{"compound": "clean Mo(110) + 1.2 N/nm²", "system": "recoil ejection of Mo from the surface, θ = 0° kick along the outward normal to Mo, 9.643 eV, anchored by 10 Mo-Mo and 1 Mo-N bonds, 1.10 Å below the highest atom, 0.84 nm² cell, 0 K, single trajectory", "method": "r2SCAN molecular dynamics", "greatest force pulling the Mo back [eV/Å]": 2.70, "rise of the Mo at the greatest force [Å]": 2.62, "angle of its flight from the normal (as the Mo comes clear) [degrees]": 46, "kinetic energy of its lateral motion (as the Mo comes clear) [eV]": 0.38, "kinetic energy of the slab (as the Mo comes clear) [eV]": 0.94, "largest displacement in the slab (as the Mo comes clear) [Å]": 0.34}